First-principles data

Task: estimate the HSE06 result for Au_i in alpha-aluminum(III) oxide (remark: a lower state may be missing; spin-orbit coupling matters here, and is left out; the carriers may be the host's own; less sure for a partly filled d or f shell; the host's gap may be too narrow; the guest may have taken a host atom's site; this method missed its lab check).
Answer: transition level above valence band (+4/+3) 1.20 eV, transition level below conduction band (+4/+3) 6.91 eV, transition level above valence band (+3/+2) 2.22 eV, transition level below conduction band (+3/+2) 5.89 eV, transition level above valence band (+2/+1) 2.89 eV and transition level below conduction band (+2/+1) 5.22 eV

Q: What does rev-vdW-DF2 give for substitutional O on the Se site in a freestanding pentagonal PdSe2 monolayer (remark: such values missed their lab check)?
A: The transition level above valence band (0/-1) is 1.64 eV, the transition level below conduction band (0/-1) is -0.25 eV and the transition level relative to the vacuum level (0/-1) is -3.96 eV.